| compound | symmetry | functional | result |
|---|---|---|---|
| Mg2ScCu | P4mm | PBEsol | elastic stiffness coefficient c$_{33}$ 68.75 GPa; elastic stiffness coefficient c$_{44}$ 47.41 GPa; Poisson's ratio (Voigt–Reuss–Hill average) 0.244 |
| In$_{3}$Ti$_{4}$ | P6$_{3}$/m | PBEsol | elastic stiffness coefficient c$_{33}$ 174.9 GPa; elastic stiffness coefficient c$_{44}$ 18.55 GPa; Poisson's ratio (Voigt–Reuss–Hill average) 0.366; longitudinal acoustic velocity (polycrystalline average) 4.629 km/s; S-wave velocity of the polycrystalline material 2.129 km/s; Debye temperature from elastic constants 270.1 K |